r2SCAN+rVV10 gives F2 on Si-CH3-terminated α-cristobalite SiO2(101) (4.9 Si-CH3 per nm²) (adsorbed as the whole molecule, 0.61 per square nanometre) (remark: at best metastable, as a reacted form is lower in r2SCAN+rVV10) a shortest nonbonded distance from adsorbate F to surface O of 2.34 Å and a largest change in F-F bond length on adsorption of 0.030 Å.